amorphous Y2Si2O7, one triplet O2 molecule, at one cell's bottleneck, in a ring of 2 Y, 3 Si and 5 O atoms, centred 1.61 Å from the nearest atom of the undisturbed glass, closest contact O to O 2.32 Å; PBE0-D3(BJ) on r2SCAN+rVV10 geometries (remark: not checked against measurements; a learned potential made the glass; bonds of the glass change; the search can miss sites where the gas takes an electron or reacts; a lower path may be missing); barrier to permeation (highest point of the easiest path through the glass, relative to the free gas) 3.43 eV; barrier to diffusion (highest point of the easiest path through the glass, relative to the lowest site) 3.21 eV
diamond cubic Si (Fd-3m), Al on Si's site next to Se on Si's site, charge 0, spin 1/2, about C3v symmetry, nucleus: Si with 4 Si at 2.36 Å, 3.86 Å from the atom with the most spin, mean of 3 alike; r2SCAN on HSE06 geometries (remark: probably depends on the cell's size); net spin on the atom (in its Voronoi cell) 0.009 electrons
pristine a-Al2O3 after substitution of S for 2.7 O/nm², reaction O(surface) + 1/2 S2(g) → S(surface) + 1/2 O2(g), 1.11 nm² supercell; RPBE//r2SCAN+rVV10 (remark: not checked against measurements; a rebuilt layer, which a real surface needn't reach; one patch of a glass that a learned potential made); mean reaction energy (from zero up to this coverage) 1.71 eV
the reaction Al(Me-amd)(CH3)2* → Al(Me-amd)(CH3)* + CH3* on Al/Ru-terminated RuAl(110), Me-amd: N,N'-dimethylacetamidinate; rev-vdW-DF2 (remark: this method puts whole depositions too far uphill); reaction energy (each species adsorbed separately) -0.29 eV
amorphous In-Zn oxide (In:Zn = 1:3), O atom (bonded to 1 In and 3 Zn at 1.94 to 2.11 Å), defect-free, quenched sample 6; HSE06 on r2SCAN geometries (remark: such values missed their lab check; a learned potential made the glass); quadrupole coupling C_Q of ¹⁷O 2.12 MHz
reaction Ta((CH3)3CN)* → Ta* + (CH3)3CN* on Al-terminated Al3Ta(110) precovered with 17.2 Al per nm², supercell area of 1.4 nm²; RPBE//rev-vdW-DF2 (remark: the barrier may be far too high, as the path may not begin at the reactant's lowest pose; the surface itself rearranges; a lower path, on which other bonds change too, may exist; the clean surface was searched harder than the layer; only an estimate, as no saddle converged); energy of the transition state less that on the clean surface, both relative to the gas 0.58 eV
H2O adsorbed on Mo(321) precovered with 6.3 Br per nm², 1.11 nm² cell; rev-vdW-DF2 (remark: this method missed its lab check on clean surfaces); adsorption energy (negative if bound) -0.60 eV; change in adsorption energy from the clean surface (positive if weaker) 0.25 eV
cobalt cluster (n = 5) on a bare monoclinic-phase WO3(001) substrate, lowest total energy among the structures sampled, no cluster-surface reaction; PBEsol (remark: the same calculation in r2SCAN+rVV10 missed its lab check; may include a change of the surface itself; an atom lies within the surface; includes the cost of raising sunken adatoms to the surface); binding energy per atom against isolated adatoms (positive if bound) -0.04 eV; energy to detach one atom as an isolated adatom 0.19 eV
H3O⁺-assisted cleavage of the Si–N bond of Si(OH)3-NHSiH3 (a Si3N4 model cluster) by H3PO4 in water, extra explicit H2O: 3, etchant: 1 mol/L, preassociated, mechanism: associative; r2SCAN-D4/SMD//B3LYP-D4 (remark: this method missed its lab check); Gibbs energy of the reactant complex relative to the separated reactants (25 °C) 9.6 kJ/mol; Gibbs energy of the first transition state relative to the separated reactants (Si-O forms, 25 °C) 36.1 kJ/mol; Gibbs energy of the intermediate relative to the separated reactants (adduct, 25 °C) 0.6 kJ/mol; Gibbs energy of the second transition state relative to the separated reactants (Si-N breaks, 25 °C) 16.3 kJ/mol; Gibbs energy of the product complex relative to the separated reactants (25 °C) -47.5 kJ/mol
fluorinated ZnO(10-10) (wurtzite) with F at 11.9 per nm², surface O atom (bonded to 3 Zn; 2.7 Å below the adsorbate-free surface's top heavy atom) beside intact adsorbed pyridine, surface coverage 0.75 nm⁻²; HSE06 ΔSCF on r2SCAN+rVV10 geometries (remark: its lab check passed, but had no case like this; the surface is metastable, as it has a lower form; a bond of the surface opens); core-level O 1s binding energy (from the vacuum level of the adsorbate-free surface, calibrated to one measured line) 536.56 eV; core-level O 1s binding-energy shift (relative to the substrate's own line) -0.68 eV
gaseous TeCl(NEt2), name: chloro(diethylamido)tellurium; ωB97M-V//ωB97X-D3(BJ); Te 5p share of the extra electron's orbital in the relaxed anion 65 %; N 2p share of the extra electron's orbital in the relaxed anion 17 %; Cl 3p share of the extra electron's orbital in the relaxed anion 11 %; root-mean-square radius of the extra electron's orbital in the relaxed anion 2.1 Å
substitutional Al (on Si) at the (131) twin interface in Strukturbericht C54 TiSi2, 2.74 solute atoms per nm², axes named a < b < c; LAK + Landauer transport (remark: the same calculation in r2SCAN missed its lab check on pure metals' clean boundaries; may not be converged); specific resistance added to the clean boundary's -0.36 fΩ m²; specific resistance 1.55 fΩ m²; mean electron reflection probability 49.4 %; Landauer conductance per area 0.3181 ×10¹⁵ S/m²
H_i in a-In-Mg-O (In:Mg = 5:1), -1 charge state, H–In bond lengths 1.81 Å and 1.88 Å, shortest H···O distance 2.61 Å; r2SCAN (remark: a learned potential made the glass; this method's wavenumbers just missed their lab check); highest harmonic wavenumber of H 1796 cm-1; Bader charge of H -0.44 e
reconstructed hydroxylated tetragonal SrTiO3(001), SrO-terminated, with OH bridging two Sr and lattice OH, after replacing 5.0 OH per nm² by Br, reaction OH(surface) + 1/2 Br2(g) → Br(surface) + 1/2 O2(g) + 1/2 H2(g), 1.21 nm² supercell; HSE06//r2SCAN+rVV10 (remark: not checked against measurements; a rebuilt layer, which a real surface needn't reach); mean reaction energy (from zero up to this coverage) 1.21 eV
baddeleyite (zirconia), Se incorporated on the O sublattice, charge -1, spin 1/2, on the O site with 3 Zr at a mean 2.09 Å, about C1 symmetry, nucleus: Zr with 7 O at 2.06 to 2.31 Å, 5.59 Å from the atom with the most spin; HSE06 (remark: hardly checked against measurements for such a metal; much of the isotropic part may be the PAW potential's error; the isotropic part is numerically unsure by about 3 MHz; the orbital term is left out, and may be large; the isotropic part lacks core polarization); principal ⁹¹Zr hyperfine value (smallest in size) -4.11 MHz; principal ⁹¹Zr hyperfine value (middle in size) -4.79 MHz; principal ⁹¹Zr hyperfine value (largest in size) -5.11 MHz
niobium diboride (NbB2) (P6/mmm, hexagonal), Al incorporated on the B sublattice; r2SCAN; Bader charge of Al 1.96 e; magnetic moment of Al 0 μB; relaxation volume 10.6 Å³; shortest Al-B distance 1.98 Å; shortest Al-Nb distance 2.54 Å